Calculated properties

Compound  Space group  Functional  Formation energy from the elements [eV per atom]
orthorhombic CuRbS2Sb2Se2  Cmcm  r²SCAN+rVV10  -0.52
monoclinic BeCFLiO3  Cc  HSE06  -2.28
tetragonal CsF4Ti  P4/mmm  HSE06  -3.47
YMn6Ge6  P6/mmm  r2SCAN  -0.28
orthorhombic CN2OSi3  Pmc21  r2SCAN  -1.26
orthorhombic KNaO6U2  Pmc21  r²SCAN+U  -3.13
K3UO2F5  I41/a  r2SCAN  -3.31
rhombohedral H6INSi  R3m  r²SCAN+D4  -0.29